Computed values

Calculations on a surface As atom (bonded to 3 Ga, and to Si of the adsorbate; 0.4 Å below the adsorbate-free surface's top heavy atom) beside reacted SiHCl3 (split into Cl2HSi (on As) and Cl (on Ga)) on clean (110)-oriented GaAs surface (0.74 nm⁻² coverage) with HSE06 ΔSCF on r²SCAN+rVV10 geometries (remark: its lab check passed, but had no case like this; other products may be lower) yield a core-level As 3d5/2 binding-energy shift (relative to the substrate's own line) of 0.53 eV.